First-principles data

| Crystal | Space group | Theory | μ<sub>orb</sub> of the most magnetic atom (r2SCAN) [μB] |
|---|---|---|---|
| La<sub>2</sub>MnN<sub>2</sub> | #139 | r²SCAN with spin-orbit coupling in second variation | -0.001 |
| Fe<sub>4</sub>CoB<sub>2</sub>P | #140 | r²SCAN with spin-orbit coupling in second variation | 0.042 |